amorphous gallium-zinc oxide (2:1 Ga:Zn), O atom (bonded to 2 Ga and 1 Zn; 3.02 Å from the defect) at an O vacancy with two H 3.4 and 5.8 Å away (charge +2; as one H on metal and a hydroxyl; the missing O was bonded to 2 Ga and 1 Zn; the metals nearest to the vacant site are Ga at 1.7 Å, Ga at 2.0 Å, Zn at 2.2 Å, Ga at 3.3 Å and Zn at 3.4 Å) / LAK on r2SCAN geometries (remark: such values missed their lab check; a learned potential made the glass; includes a lasting rearrangement of the glass) / NQCC C_Q for ¹⁷O 4.56 MHz
gaseous In(vinyl)2, name: divinylindium / G0W0@ωB97X-D3(BJ)//ωB97X-D3(BJ) (remark: not checked against measurements) / electron binding energy of occupied level 7, numbered downward from the highest with degenerate levels taken together 13.8 eV / electron binding energy of occupied level 8, numbered downward from the highest with degenerate levels taken together 14.1 eV / electron binding energy of occupied level 9, numbered downward from the highest with degenerate levels taken together 15.2 eV / electron binding energy of occupied level 10, numbered downward from the highest with degenerate levels taken together 15.7 eV / electron binding energy of occupied level 11, numbered downward from the highest with degenerate levels taken together 18.5 eV / electron binding energy of occupied level 12, numbered downward from the highest with degenerate levels taken together 18.6 eV
hydroxylated monoclinic ZrO2(-111) surface carrying 4.5 bridging OH per nm², ordered monolayer of the silanetriol C6H8O3Si (O-H* + R-Si(OH)3 → O-Si(OH)2R* + H2O, R = phenyl), 4.51 molecules per nm², 2 per cell / BEEF-vdW on rev-vdW-DF2 geometries (remark: this kind of calculation missed its lab check; such changes were mostly too negative; the silanes aren't cross-linked; includes a rearrangement of the surface) / surface-dipole contribution to the work function change on coating (vacuum-level step, no band bending) -0.32 eV
α-cristobalite SiO2(101) with 4.9 single silanols per nm², reaction O-SiH2(NEt2)* + H2 → O-SiH3* + HNEt2 (co-reactant's ligand exchange; following O-H* + SiH2(NEt2)2 → O-SiH2(NEt2)* + HNEt2; the grafted Si is bonded to one O of the surface), 1.63 nm² cell / r2SCAN+rVV10 / saddle-point distance R(H···N) of the bond formed in the reaction 1.25 Å / saddle-point distance R(Si···H) of the bond formed in the reaction 1.83 Å / H-H distance at the transition state (a bond that the reaction breaks) 1.11 Å / TS bond length of the scissile Si-N bond 1.84 Å / lower bound on the imaginary frequency of the transition state 1308 cm-1
HfS2/CuGaP2Se6 heterostructure (monolayer on polar monolayer), √3×√3 on 1×1 cells, rotated by 30°, the polar layer strained to fit, the polar layer's dipole towards HfS2, which lies on its side with the Cu / HSE06 on r2SCAN+rVV10 geometries (remark: not checked against measurements) / valence band top relative to E_vac on the upper side, at the folded-zone Γ point of the supercell -6.031 eV / VBM weight on layer 1 from the bottom 100 % / VBM weight on layer 2 from the bottom 0.00 % / conduction band minimum relative to the vacuum above, at M in the supercell's folded zone -4.935 eV / layer-resolved CBM weight (layer 1, numbered bottom to top) 1 % / layer-resolved CBM weight (layer 2, numbered bottom to top) 99 %
diamond cubic Si (Fd-3m), C on Si's site next to interstitial N, net spin 0 μB at charge +1 and 1 μB at charge 0 / r2SCAN meta-GGA (remark: such energies were too low in their lab check) / vertical emission energy for radiative electron capture at charge state +1 0.45 eV / E_abs for hole photoemission to the valence band from q = +1 (vertical) 0.32 eV
an extra La atom in amorphous HfSiO4, charge +3, Fermi level at mid-gap, mean over cells' lowest sites / r2SCAN meta-GGA (remark: not checked against measurements; a learned potential made the glass; the glass settled further in some cells) / heat of solution relative to bulk La -5.08 eV / formation energy with μ_La set to the energy of an isolated La atom -9.01 eV
beta-Si3N4 (P63/m), C on N's site next to Si on N's site, charge +1, spin 1/2, on the N site with 3 Si at a mean 1.73 Å and the N site with 3 Si at a mean 1.73 Å, about C1 symmetry, nucleus: Si with 3 N at 1.73 to 1.76 Å and 1 C at 1.86 Å, 2.88 Å from the atom with the most spin / r2SCAN on HSE06 geometries (remark: this charge is never the stable one; the isotropic part lacks core polarization) / ²⁹Si isotropic hyperfine coupling constant -24.1 MHz / axial spin-dipolar term b of the ²⁹Si A-tensor (A∥ = a_iso + 2b) -1.49 MHz
hydroxyl-covered anatase TiO2(001) with a terminal OH density of 4.7 × 10¹⁴ cm⁻², intact adsorbed ClF3, coverage 0.78 per nm² / r2SCAN on r2SCAN+rVV10 geometries (remark: the real surface's full reconstruction is left out; partly dissociated, with a bond stretched by over 18%) / adsorbate-induced vacuum level shift relative to the adsorbate-free surface 0.13 eV
amorphous In-Ga-Zn oxide (In:Ga:Zn = 1:2:1), Zn atom (with a share of the trapped electrons; neighbours O at 2.06 and 2.06 Å; nearest metal Ga at 2.95 Å; 4.62 Å from the defect) at an O vacancy holding one H (charge -1; as H on metal; the missing O was bonded to 2 In, 1 Ga and 1 Zn; nearest metals Zn at 1.9 Å, In at 2.3 Å, In at 2.3 Å, Ga at 2.5 Å and In at 3.4 Å) / r2SCAN ΔSCF (remark: not checked against measurements; a learned potential made the glass; it may ionize in a larger cell; metals trap two of the electrons, and in HSE06 such forms are almost never as stable as charge +1; without the cell's charged background, about 0.2 eV higher per unit of positive charge) / Zn 2p chemical shift in binding energy, referenced to the average of all Zn sites in the defect-free film -0.17 eV
homogeneous gas reaction in which TiI4 and Ga(CH3)3 swap ligands to yield Ti(CH3)I3 and Ga(CH3)2I / ωB97X-D3(BJ) / ΔS_TS (298 K, 1 bar, singlet, step 2 of 2, vs. separated reactants) -172.1 J/(mol K) / ΔE_ZPE (separated reactants → transition state of singlet step 2 of 2) 4.1 kJ mol⁻¹
theta-aluminium oxide, pair made of a missing aluminum atom and nitrogen incorporated on the oxygen sublattice (VAl–NO), charge +1, spin 1/2, on the Al site with 4 O at a mean 1.77 Å and the O site with 3 Al at a mean 1.83 Å, about C1 symmetry, nucleus: Al with 6 O at 1.85 to 2.00 Å, part of the defect, 2.73 Å from the atom with the most spin / PBEsol on HSE06 geometries (remark: the isotropic part lacks core polarization) / ²⁷Al isotropic hyperfine coupling constant 0.74 MHz / axial part b of the aluminum-27 hyperfine interaction (A∥ = A_iso + 2b) 0.75 MHz
reaction Ti(N(CH3)2)3(Cp)* → Ti(cyclo[CCHCHCHCH])(N(CH3)2)3* + H* on Si-terminated C54-TiSi2(111) precovered with 8.8 Cl per nm², 1.82 nm² cell / rev-vdW-DF2 (remark: this method missed its lab check on clean surfaces' barriers; the surface itself rearranges; counts from the reactant's rearranged layer; the top may be too high, as its layer is in a higher form than the reactant's; may include a further rebuilding of the surface) / apparent activation energy relative to the gas-phase reactant 2.20 eV
adsorbate-free Pt (111) facet, N atom (in H3NSi3; bonded to 3 Si, and to Pt of the surface) of reacted trisilylamine (split into H3NSi3 (on Pt) and 6 × H (on Pt)), coverage 0.94 per nm² / r2SCAN on r2SCAN+rVV10 geometries (remark: other products may be lower) / ground-state q_Bader(N) -2.13 e / Bader charge of N with the core hole (hole charge included) -1.73 e / increase in the adsorbate's Bader electron population with the core hole (an overestimate of the charge transfer) 0.92
dissociation of adsorbed Si2Cl6 into adsorbed SiCl2SiCl3 and adsorbed Cl on the Si-terminated (110) surface of Mo3Si precovered with 7.4 Cl per nm², 1.35 nm² cell / RPBE//rev-vdW-DF2 (remark: the barrier may be too high, as the path starts above the reactants' lowest state; the layer rearranges into a higher form than its reference, and a lower one may exist; the reactant is unbound in this method, so this means little) / reaction barrier measured from the adsorbed reactant 3.68 eV
intermediate in the oxidative addition reaction Mo(C6H6)(CO)2 + CH4 → MoH(C6H6)(CH3)(CO)2 in the gas phase, singlet, with both the old and the new bonds, off the path / ωB97X-D3(BJ) / ΔS(298 K, 1 bar) relative to separated reactants -117.3 J/(mol K) / sum of Hirshfeld atomic charges Σq over the fragment from reactant 1 -0.05 e